Q: What does r²SCAN+rVV10 give for monoclinic Bi$_{3}$SbS$_{6}$ (space group Pc)?
A: The volume per atom is 25.0 A^3/atom.

Q: What does r²SCAN give for Co2ZrAl (space group Fm-3m)?
A: The G is 99 GPa and the Young's modulus E is 244 GPa.

Q: What does r²SCAN give for a (3 1 0) slab of cubic Mo$_{3}$Zn (space group Pm$\bar{3}$n)?
A: The vacuum work function is 4.38 eV.

Q: What does r²SCAN give for hexagonal Pd$_{2}$PtSb$_{3}$ (space group P6$_{3}$22)?
A: The G is 31 GPa and the Young's modulus E is 87 GPa.

Q: What does r²SCAN give for the (110) surface of Nb5Sb4 (space group I4/m)?
A: The E$_{ad}$ of H using r²SCAN is 0.06 eV.

Task: estimate the r²SCAN+rVV10 result for Ba2MgGe2O7 (space group P-421m).
Answer: magnetic moment 0.00 μ_B/atom

Task: estimate the HSE result for chalcopyrite silver aluminium sulfide.
Answer: computed E$_{g}$^dir 3.16 eV
Experimentally, AgAlS2 (I-42d) has a band gap of 3.13 eV (chalcopyrite).

Q: What does GGA-PBEsol give for a (1 1 2) slab of tetragonal LaPaO$_{4}$ (space group I4$_{1}$/amd)?
A: The ionization potential is 6.11 eV.